* HexSH adsorbed on bare β-Mo2N(001), coverage 0.69 per nm², intact: vdW-DF2 (remark: the surface is metastable, as it has a lower form; at best metastable, as a reacted form is lower in r2SCAN+rVV10) shortest bond from adsorbate S to surface Mo 2.67 Å
* BuSH adsorbed on Mo(110), with half a layer of O in threefold hollows (2×1), molecular adsorption, coverage 0.89 nm⁻²: vdW-DF2 (remark: at best metastable, as a reacted form is lower in r2SCAN+rVV10) shortest bond from adsorbate S to surface Mo 2.77 Å